Simulation summary

[TASK on r2SCAN geometries] InGaZnO4 (R3m) containing 1.4×10²¹ cm⁻³ of Sc_Ga defects (11.1% of Ga sites), Ga and Zn ordered into separate layers, periodic impurities in the neutral charge state, lattice vectors from r2SCAN before doping, SOC off (remark: the same calculation in HSE06 missed its lab check): calculated change in the band gap on doping (between the host-like band edges) = 0.134 eV